Simulation summary

* chalcopyrite silver indium telluride (001) on top of tetragonal CdZnTe2 (001) [zincblende (100)], coincidence cell 4: HSE (remark: not checked against measurements) valence band lineup (AgInTe2 measured from CdZnTe2) 0.28 eV, conduction band lineup (AgInTe2 measured from CdZnTe2) -0.45 eV
* tetragonal cadmium silicon arsenide (110) on top of tetragonal silver gallium selenide (110), coincidence cell 3: r2SCAN+rVV10 (remark: this method missed its lab check) valence band lineup (CdSiAs2 measured from AgGaSe2) 0.31 eV, conduction band lineup (CdSiAs2 measured from AgGaSe2) 0.60 eV
* P21/c As2Se3(010) on P63cm YInO3(10-10): r2SCAN+rVV10 with HSE06 band edges valence band lineup (As2Se3 measured from YInO3) 1.46 eV, conduction band lineup (As2Se3 measured from YInO3) -0.15 eV
* tetragonal InGaP2 (100) [zincblende (110)] on top of cubic cadmium sulfide (110): r2SCAN+rVV10 with dielectric-dependent hybrid r2SCAN band edges (remark: not checked against measurements) valence band lineup (InGaP2 measured from CdS) 1.22 eV, conduction band lineup (InGaP2 measured from CdS) 0.51 eV
* P-4m2 InGaSb2(112) [zincblende (110)] on P21/m HfS3(001): r2SCAN+rVV10 with HSE06 band edges valence band lineup (InGaSb2 measured from HfS3) 1.91 eV, conduction band lineup (InGaSb2 measured from HfS3) 0.08 eV
* chalcopyrite silver aluminum telluride (103) on top of tetragonal silver indium selenide (103), coincidence cell 3: r2SCAN+rVV10 (remark: not checked against measurements) valence band lineup (AgAlTe2 measured from AgInSe2) 0.33 eV, conduction band lineup (AgAlTe2 measured from AgInSe2) 1.57 eV
* tetragonal terbium phosphate (100) on top of indium monoselenide (0001) (P6_3/mmc): r2SCAN+rVV10 with HSE06 band edges (remark: 4f levels left out) valence band lineup (TbPO4 measured from InSe) -3.10 eV, conduction band lineup (TbPO4 measured from InSe) 3.69 eV
* polar orthorhombic zirconia (100) on top of cubic Sc4C3 (100): r2SCAN+rVV10 with HSE06 band edges valence band lineup (ZrO2 measured from Sc4C3) -3.87 eV, conduction band lineup (ZrO2 measured from Sc4C3) 0.66 eV